formula; symmetry; functional; result
Y4AuS3; Cmmm, no. 65; DFT (r2SCAN); "imaginary part of the dielectric constant due to interband transitions at 3 eV 5.0; imaginary part of the dielectric constant due to interband transitions at 5 eV 4.9"
BaAu3Al4; P4/mmm, no. 123; DFT (r2SCAN); "450 nm reflectance 46 %; 550 nm reflectance 49 %; 633 nm reflectance 67 %; 650 nm reflectance 69 %"